Formula	Space group	Case	Functional	Density of states within about 0.4 eV of the Fermi level [states/eV per atom]
ZrWAl<sub>6</sub>	#12	neutral Zr-on-Al antisite defect (Zr<sub>Al</sub>) (next to 8 Al, 3 W and 1 Zr), +1% biaxial strain in the (001) plane ({101} in the parent tetragonal cell), 24-atom supercell	DFT (PBEsol)	0.372
Hf<sub>2</sub>ZrTi<sub>2</sub>N<sub>5</sub>	#160	Ta substitutional on Zr (Ta<sub>Zr</sub>), substituted fraction x = 1/4	DFT (PBE)	0.334
HfTa<sub>3</sub>C<sub>4</sub>	#221	P substitutional on C (P<sub>C</sub>) (next to 2 Hf and 4 Ta), substituted fraction x = 1/16	DFT (r2SCAN)	0.299
Nb<sub>2</sub>CSn MAX phase	-	-	MS2	0.470